First-principles data

[r2SCAN-D4//ωB97X-D3(BJ)] reaction BCl2(NC4H8)(g) + e⁻ → BCl(NC4H8)⁺(g) + Cl⁻(g) + e⁻, ligand: pyrrolidino (remark: not checked against measurements): thermodynamic threshold energy at 0 K = 7.82 eV